{"compound": "Pd₂AgZn₆", "space_group": "P-62m", "method": "WC", "N(E) within ~0.2 eV of EF [states/eV per atom]": 0.283}